DFT results

Within HSE06, Ga substituting for Pb (site 2 of 3) in Pb4SeTe3 (space group Pmmm) (1 in 16) (remark: doubtful) is found to have a ΔE_sub of 1.0 eV.
A neutral Si-site vacancy in CaRuFeSi₂ (space group I4̄m2, no. 119) (supercell size: 25 atoms) was studied in r2SCAN+rVV10, where its near-EF spin polarization equals -22.20 %, its net magnetic moment of the simulation cell (spin only) equals 8.668 μB and its maximum local spin moment equals 2.660 μB.
MgSc₃Ir₂ (space group P4/mmm, no. 123) was studied in rev-vdW-DF2, where its calculated energy gap equals 0.0 eV.
ordered Ta₁.₅Nb₀.₅Ru (space group Amm2, no. 38) was studied in MACE-MPA-0 (machine-learned potential), where its E_f equals -0.3 eV atom⁻¹.